First-principles data

At the r2SCAN level, V_O + S near the interface of a-Al₂O₃ on a-InGaZnO₄ (in the amorphous Al₂O₃, 2.0 Å away from interface 1) (remark: one site in one model; a metastable level in HSE06; the same calculation in HSE06 missed its lab check) shows a (+1/0) charge transition level above the VBM of amorphous InGaZnO₄ of 0.43 eV. At the r2SCAN level, O vacancy with added S near the amorphous SiO₂/amorphous InGaZnO₄ interface (model 2) (in the amorphous InGaZnO₄, 1.2 Å away from interface 1) (remark: one site in one model; a metastable level in HSE06; the glass itself may hold the carrier; its depth differs with its charge; the same calculation in HSE06 missed its lab check) shows a (+2/+1) charge transition level above the VBM of amorphous InGaZnO₄ of 1.13 eV.